r2SCAN on r2SCAN+rVV10 geometries predicts that the adsorbed product of the step O-H* + V(NMe2)4 → O-V(NMe2)3* + HNMe2 on hydroxylated α-cristobalite SiO2(101) (single silanols, 4.9 OH/nm²) (surface concentration Γ = 0.61 nm⁻²) (remark: the product may have lower forms) has a shift of the vacuum level by the adsorbate (relative to the adsorbate-free surface) of -0.71 eV.